Computed values

Pd3Ag (I4/mmm); PBE; electronic DOS in a window of about ±0.2 eV centered on the Fermi energy: 1.271 states/eV per atom; Fermi velocity averaged over the Fermi surface: 2.502 10⁵ m/s
double perovskite La2CrFeO6 (R-3), -2% uniaxial deformation along [0001]; AM05 (remark: not the ground state); electronic DOS in a window of about ±0.2 eV centered on the Fermi energy: 0.662 states/eV per atom; spin polarization near the Fermi level: 14.09 %; largest atomic spin magnetic moment: 3.803 μB